* non-crystalline In₂O₃, H atom (of a hydroxyl; nearest O at 0.986 and 1.88 Å; its O has In at 2.23 Å (which has 6 O), In at 2.38 Å (5 O), In at 2.59 Å (5 O)) at interstitial H (charge -1; as a hydroxyl; nearest metals In at 2.5 Å, In at 2.6 Å, In at 2.8 Å, In at 2.9 Å and In at 3.0 Å): r2SCAN meta-GGA (remark: such values missed their lab check, which had only other elements; a learned potential made the glass; it may ionize in a larger cell; metals trap two of the electrons, and in HSE06 such forms are almost never as stable as charge +1; includes a lasting rearrangement of the glass) ²H QCC (C_Q) 0.232 MHz, EFG asymmetry parameter η 0.07
* amorphous InGaZnO4 (cooled at 3 K/ps), H atom (neighbours Zn at 1.59 Å (which has 4 O), Ga at 1.74 Å (4 O); nearest O at 2.36 and 2.46 Å) at interstitial H (charge -1; as H on metal; nearest metals Zn at 1.6 Å, Ga at 1.7 Å, Zn at 3.0 Å, Ga at 3.2 Å and In at 3.3 Å): HSE06 on r²SCAN geometries (remark: such values missed their lab check, which had only other elements; a learned potential made the glass; usually not the lowest form at this charge) ²H QCC (C_Q) 0.091 MHz, EFG asymmetry parameter η 0.16
* amorphous gallium zinc oxide with an atomic Ga:Zn ratio of 5:1, H atom (neighbours Ga at 1.62 Å (which has 3 O), Ga at 2.13 Å (4 O); nearest O at 2.66 and 2.74 Å) at an O vacancy holding two H (charge 0; as two H on metals; the missing O was bonded to 3 Ga; nearest metals Ga at 1.8 Å, Ga at 2.1 Å, Ga at 2.2 Å, Ga at 3.1 Å and Zn at 3.4 Å): HSE06 on r²SCAN geometries (remark: such values missed their lab check, which had only other elements; a learned potential made the glass) ²H QCC (C_Q) 0.072 MHz, EFG asymmetry parameter η 0.17
* a-In–Ga–Zn–O with cation ratio In:Ga:Zn = 2:1:2, H atom (neighbours In at 1.81 Å (which has 5 O), In at 1.94 Å (4 O); nearest O at 2.63 and 2.68 Å) at an O vacancy holding one H (charge +1; as H on metal; the missing O was bonded to 2 In and 1 Ga; nearest metals In at 2.0 Å, Ga at 2.0 Å, In at 2.1 Å, Ga at 3.2 Å and Zn at 3.6 Å): r2SCAN meta-GGA (remark: such values missed their lab check, which had only other elements; a learned potential made the glass; includes a lasting rearrangement of the glass) ²H QCC (C_Q) 0.079 MHz, EFG asymmetry parameter η 0.01
* amorphous gallium zinc oxide with an atomic Ga:Zn ratio of 2:1, H atom (of a hydroxyl; nearest O at 0.984 and 1.72 Å; its O has Ga at 1.91 Å (which has 5 O), Zn at 1.93 Å (4 O)) at interstitial H (charge +1; as a hydroxyl; nearest metals Ga at 2.4 Å, Ga at 2.5 Å, Zn at 2.5 Å, Ga at 2.6 Å and Ga at 3.4 Å): HSE06 on r²SCAN geometries (remark: such values missed their lab check, which had only other elements; a learned potential made the glass; includes a lasting rearrangement of the glass) ²H QCC (C_Q) 0.230 MHz, EFG asymmetry parameter η 0.04
* amorphous In-Ga oxide (In:Ga = 1:2), H atom (neighbours Ga at 1.63 Å (which has 4 O), Ga at 1.78 Å (4 O); nearest O at 2.32 and 2.35 Å) at interstitial H (charge -1; as H on metal; nearest metals Ga at 1.6 Å, Ga at 1.8 Å, Ga at 2.9 Å, Ga at 3.1 Å and In at 3.2 Å): r2SCAN meta-GGA (remark: such values missed their lab check, which had only other elements; a learned potential made the glass; usually not the lowest form at this charge; includes a lasting rearrangement of the glass) ²H QCC (C_Q) 0.091 MHz, EFG asymmetry parameter η 0.08
* amorphous gallium zinc oxide with an atomic Ga:Zn ratio of 1:2, H atom (of a hydroxyl; nearest O at 0.984 and 1.71 Å; its O has Zn at 1.91 Å (which has 4 O), Zn at 1.96 Å (4 O)) at interstitial H (charge +1; as a hydroxyl; nearest metals Zn at 2.3 Å, Zn at 2.4 Å, Ga at 2.5 Å, Zn at 2.8 Å and Zn at 3.0 Å): r2SCAN meta-GGA (remark: such values missed their lab check, which had only other elements; a learned potential made the glass) ²H QCC (C_Q) 0.230 MHz, EFG asymmetry parameter η 0.14
* amorphous gallium zinc oxide with an atomic Ga:Zn ratio of 1:1, H atom (neighbours Ga at 1.62 Å (which has 3 O), Zn at 1.94 Å (3 O); nearest O at 2.85 and 2.87 Å) at an O vacancy holding one H (charge +1; as H on metal; the missing O was bonded to 2 Ga and 1 Zn; nearest metals Ga at 1.8 Å, Zn at 2.1 Å, Ga at 2.8 Å, Zn at 2.9 Å and Ga at 3.2 Å): HSE06 on r²SCAN geometries (remark: such values missed their lab check, which had only other elements; a learned potential made the glass) ²H QCC (C_Q) 0.077 MHz, EFG asymmetry parameter η 0.12
* a-In–Ga–Zn–O with cation ratio In:Ga:Zn = 1:3:2, H atom (of a hydroxyl; nearest O at 0.968 and 2.25 Å; its O has Ga at 1.88 Å (which has 5 O), In at 2.59 Å (6 O)) at interstitial H (charge +1; as a hydroxyl; nearest metals Ga at 2.4 Å, Zn at 2.6 Å, In at 3.0 Å, Ga at 3.1 Å and Zn at 3.3 Å): HSE06 on r²SCAN geometries (remark: such values missed their lab check, which had only other elements; a learned potential made the glass) ²H QCC (C_Q) 0.295 MHz, EFG asymmetry parameter η 0.09
* amorphous In-Ga-Zn oxide (In:Ga:Zn = 2:1:3), H atom (of a hydroxyl; nearest O at 0.986 and 1.89 Å; its O has Zn at 1.97 Å (which has 4 O), Zn at 1.97 Å (4 O), Zn at 2.10 Å (4 O)) at interstitial H (charge +1; as a hydroxyl; nearest metals Zn at 2.4 Å, Zn at 2.5 Å, Zn at 2.6 Å, Ga at 2.9 Å and Zn at 3.2 Å): r2SCAN meta-GGA (remark: such values missed their lab check, which had only other elements; a learned potential made the glass; includes a lasting rearrangement of the glass) ²H QCC (C_Q) 0.235 MHz, EFG asymmetry parameter η 0.01
* amorphous Ga-Zn oxide (Ga:Zn = 1:5), H atom (neighbours Zn at 1.68 Å (which has 3 O), Zn at 1.73 Å (3 O); nearest O at 2.53 and 2.75 Å) at an O vacancy holding one H (charge -1; as H on metal; the missing O was bonded to 4 Zn; nearest metals Zn at 1.6 Å, Zn at 1.7 Å, Zn at 1.7 Å, Zn at 2.2 Å and Zn at 3.5 Å): HSE06 on r²SCAN geometries (remark: such values missed their lab check, which had only other elements; a learned potential made the glass; metals trap two of the electrons, and in HSE06 such forms are almost never as stable as charge +1) ²H QCC (C_Q) -0.040 MHz, EFG asymmetry parameter η 0.67
* amorphous indium zinc oxide with an atomic In:Zn ratio of 2:1, H atom (neighbours In at 1.86 Å (which has 5 O), Zn at 2.14 Å (4 O); nearest O at 2.62 and 2.85 Å) at an O vacancy holding one H (charge +1; as H on metal; the missing O was bonded to 2 In and 2 Zn; nearest metals Zn at 2.2 Å, Zn at 2.3 Å, In at 2.3 Å, In at 2.6 Å and In at 3.0 Å): r2SCAN meta-GGA (remark: such values missed their lab check, which had only other elements; a learned potential made the glass) ²H QCC (C_Q) 0.040 MHz, EFG asymmetry parameter η 0.06
* a-In–Ga–Zn–O with cation ratio In:Ga:Zn = 1:2:1, H atom (of a hydroxyl; nearest O at 1.000 and 1.65 Å; its O has Ga at 1.88 Å (which has 4 O), In at 2.21 Å (6 O)) at interstitial H (charge +1; as a hydroxyl; nearest metals Ga at 2.3 Å, In at 2.6 Å, Ga at 2.8 Å, Ga at 2.8 Å and Ga at 2.9 Å): HSE06 on r²SCAN geometries (remark: such values missed their lab check, which had only other elements; a learned potential made the glass) ²H QCC (C_Q) 0.196 MHz, EFG asymmetry parameter η 0.09
* non-crystalline Ga₂O₃, H atom (neighbours Ga at 1.66 Å (which has 4 O), Ga at 1.89 Å (4 O); nearest O at 2.37 and 2.38 Å) at interstitial H (charge -1; as H on metal; nearest metals Ga at 1.7 Å, Ga at 1.9 Å, Ga at 2.8 Å, Ga at 3.2 Å and Ga at 3.3 Å): r2SCAN meta-GGA (remark: such values missed their lab check, which had only other elements; a learned potential made the glass; usually not the lowest form at this charge) ²H QCC (C_Q) 0.042 MHz, EFG asymmetry parameter η 0.67
* amorphous indium gallium oxide with an atomic In:Ga ratio of 2:1, H atom (neighbours Ga at 1.74 Å (which has 5 O), In at 1.90 Å (4 O); nearest O at 2.63 and 2.66 Å) at an O vacancy holding one H (charge -1; as H on metal; the missing O was bonded to 2 In and 1 Ga; nearest metals Ga at 1.8 Å, In at 2.0 Å, In at 2.4 Å, In at 3.4 Å and In at 3.5 Å): r2SCAN meta-GGA (remark: such values missed their lab check, which had only other elements; a learned potential made the glass; it may ionize in a larger cell; metals trap two of the electrons, and in HSE06 such forms are almost never as stable as charge +1; includes a lasting rearrangement of the glass) ²H QCC (C_Q) 0.057 MHz, EFG asymmetry parameter η 0.20
* a-In–Ga–Zn–O with cation ratio In:Ga:Zn = 3:2:1, H atom (of a hydroxyl; nearest O at 0.984 and 1.80 Å; its O has Ga at 1.99 Å (which has 5 O), Ga at 2.04 Å (6 O)) at interstitial H (charge -1; as a hydroxyl; nearest metals Zn at 2.4 Å, Ga at 2.4 Å, Ga at 2.5 Å, Ga at 2.7 Å and In at 2.9 Å): HSE06 on r²SCAN geometries (remark: such values missed their lab check, which had only other elements; a learned potential made the glass; metals trap two of the electrons, and in HSE06 such forms are almost never as stable as charge +1; includes a lasting rearrangement of the glass) ²H QCC (C_Q) 0.230 MHz, EFG asymmetry parameter η 0.00
* a-In–Ga–Zn–O with cation ratio In:Ga:Zn = 3:1:2, H atom (neighbours Zn at 1.85 Å (which has 3 O), Zn at 1.88 Å (3 O), In at 2.04 Å (5 O); nearest O at 2.93 and 2.98 Å) at an O vacancy holding one H (charge +1; as H on metal; the missing O was bonded to 1 In and 2 Zn; nearest metals Zn at 1.9 Å, Zn at 2.0 Å, In at 2.1 Å, In at 3.3 Å and Ga at 3.4 Å): HSE06 on r²SCAN geometries (remark: such values missed their lab check, which had only other elements; a learned potential made the glass) ²H QCC (C_Q) -0.032 MHz, EFG asymmetry parameter η 0.47
* a-In–Ga–Zn–O with cation ratio In:Ga:Zn = 4:1:1, H atom (neighbours In at 2.07 Å (which has 5 O), In at 2.12 Å (4 O), In at 2.14 Å (4 O); nearest O at 2.73 and 2.73 Å) at an O vacancy holding two H (charge +2; as one H on metal and a hydroxyl; the missing O was bonded to 3 In; nearest metals In at 2.1 Å, In at 2.1 Å, In at 2.2 Å, In at 3.0 Å and In at 3.5 Å): HSE06 on r²SCAN geometries (remark: such values missed their lab check, which had only other elements; a learned potential made the glass; the structure isn't a minimum in HSE06) ²H QCC (C_Q) -0.029 MHz, EFG asymmetry parameter η 0.65
* amorphous In-Ga-Zn oxide (In:Ga:Zn = 4:2:3), H atom (neighbours Ga at 1.52 Å (which has 3 O); nearest O at 2.15 and 2.50 Å) at an O vacancy with one H 2.2 Å away (charge -1; as H on metal; the missing O was bonded to 2 In and 2 Ga; the metals nearest to the vacant site are In at 1.5 Å, Zn at 1.7 Å, In at 2.3 Å, Ga at 2.8 Å and Ga at 3.7 Å): LAK on r²SCAN geometries (remark: such values missed their lab check, which had only other elements; a learned potential made the glass; metals trap two of the electrons, and in HSE06 such forms are almost never as stable as charge +1) ²H QCC (C_Q) 0.090 MHz, EFG asymmetry parameter η 0.01
* amorphous In-Ga oxide (In:Ga = 1:5), H atom (of a hydroxyl; nearest O at 1.001 and 2.83 Å; its O has Ga at 1.86 Å (which has 4 O), In at 2.11 Å (6 O)) at interstitial H (charge -1; as a hydroxyl; nearest metals Ga at 2.2 Å, Ga at 2.3 Å, In at 2.7 Å, Ga at 3.3 Å and Ga at 3.6 Å): HSE06 on r²SCAN geometries (remark: such values missed their lab check, which had only other elements; a learned potential made the glass; the structure isn't a minimum in HSE06; it may ionize in a larger cell; metals trap two of the electrons, and in HSE06 such forms are almost never as stable as charge +1) ²H QCC (C_Q) 0.210 MHz, EFG asymmetry parameter η 0.08